Computed values

## loss of one H atom from adsorbed CH2CHCO to the Co(0001) surface, leaving CHCHCO* and H*
RPBE//rev-vdW-DF2 results
activation barrier from the adsorbed reactant: 0.49 eV

## the reaction CH3C(CH3)OH* → CH3C(CH3)O* + H* on Ni(111)
r²SCAN+rVV10//rev-vdW-DF2 results
remark: the same calculation in rev-vdW-DF2 missed its lab check
activation barrier from the adsorbed reactant: 0.79 eV

## SiHI(ads) → SiI(ads) + H(ads) on Si-terminated CoSi2(111)
rev-vdW-DF2 results
remark: this method missed its lab check
activation barrier from the adsorbed reactant: 0.73 eV

## CH2C(O)CC(C)O* dissociation into CH2C(C)O* and CCO* on Mo(110)
optB88-vdW//rev-vdW-DF2 results
remark: the same calculation in rev-vdW-DF2 missed its lab check
activation barrier from the adsorbed reactant: 0.59 eV

## reaction Al(Me-amd)(C2H5)2* → Al(Me-amd)(C2H5)* + C2H5* on Al-terminated θ-CuAl2(001), Me-amd: N,N'-dimethylacetamidinate
r²SCAN+rVV10//rev-vdW-DF2 results
remark: the same calculation in rev-vdW-DF2 missed its lab check; the saddle has no imaginary mode on a rigid slab
activation barrier from the adsorbed reactant: 0.50 eV
energy of the transition state relative to the gas-phase reactant: -1.50 eV

## loss of one O atom from adsorbed CO2 to the Rh(111) surface, leaving CO* and O*
RPBE//rev-vdW-DF2 results
remark: the reactant is unbound in this method, so this means little
activation barrier from the adsorbed reactant: 0.98 eV

## SiCl3CH3* → CH3* + SiCl3* on Si-terminated TaSi2(10-12)
optB88-vdW//rev-vdW-DF2 results
remark: the same calculation in rev-vdW-DF2 missed its lab check
activation barrier from the adsorbed reactant: 1.68 eV
energy of the transition state relative to the gas-phase reactant: 1.13 eV

## the reaction HCHO* → CH2* + O* on Ru(10-11)
RPBE//rev-vdW-DF2 results
activation barrier from the adsorbed reactant: 0.68 eV
energy of the transition state relative to the gas-phase reactant: -0.36 eV

## reaction CH3C* → CH3* + C* on Si-terminated hexagonal MoSi2(10-11)
rev-vdW-DF2 results
remark: this method missed its lab check
activation barrier from the adsorbed reactant: 1.96 eV

## SiHCH3* dissociation into CH3* and SiH* on Cu(111)
optB88-vdW//rev-vdW-DF2 results
remark: the same calculation in rev-vdW-DF2 missed its lab check
activation barrier from the adsorbed reactant: 1.17 eV

## the reaction CH3CHO* → CH3CO* + H* on Ir(111)
rev-vdW-DF2 results
remark: this method missed its lab check; the saddle is mainly another motion than the bond's breaking
activation barrier from the adsorbed reactant: 0.14 eV
energy of the transition state relative to the gas-phase reactant: -0.78 eV

## SiI* → I* + Si* on Si-terminated IrSi(011) (b < a < c setting)
rev-vdW-DF2 results
remark: this method missed its lab check; an adsorbate has partly split
activation barrier from the adsorbed reactant: 0.05 eV

## reaction Ru(CH3C(O)CC(CH3)O)(acac)* → Ru(acac)* + CH3C(O)CC(CH3)O* on Ru/Si-terminated CsCl-type RuSi(110), acac: acetylacetonate
optB88-vdW//rev-vdW-DF2 results
remark: the same calculation in rev-vdW-DF2 missed its lab check; the saddle has no imaginary mode on a rigid slab
activation barrier from the adsorbed reactant: 1.02 eV

## COH* dissociation into OH* and C* on the Al/Co-terminated CoAl(110) surface
RPBE//rev-vdW-DF2 results
activation barrier from the adsorbed reactant: 1.05 eV

## the reaction Al(C2H5)2Cl* → Al(C2H5)Cl* + C2H5* on Al-terminated γ-TiAl(110)
optB88-vdW//rev-vdW-DF2 results
remark: the same calculation in rev-vdW-DF2 missed its lab check
activation barrier from the adsorbed reactant: 0.07 eV
energy of the transition state relative to the gas-phase reactant: -1.42 eV

## reaction Ru(EtCp)* → Ru(cyclo[C(CHCH3)CHCHCHCH])* + H* on Al-terminated RuAl(100)
r²SCAN+rVV10//rev-vdW-DF2 results
remark: the same calculation in rev-vdW-DF2 missed its lab check
activation barrier from the adsorbed reactant: 1.41 eV